Crystal, Case, Functional, Remark, (+1/0) charge transition level above the a-InGa₃Zn₂O₈ VBM [eV]
a-HfO₂/a-InGa₃Zn₂O₈ interface with a nearby oxygen vacancy, "a-HfO₂ side, 0.9 Å from interface 2, local coordination 2 Hf + 1 Zn", TASK, one site in one model; a metastable level in HSE06; not converged with the cell's size; the same calculation in HSE06 missed its lab check, 2.25
a-Al₂O₃/a-InGa₃Zn₂O₈ interface with a nearby oxygen vacancy, "a-InGa₃Zn₂O₈ side, 3.9 Å from interface 2, local coordination 2 Ga + 1 Zn", TASK, one site in one model; a metastable level in HSE06; the same calculation in HSE06 missed its lab check, 1.09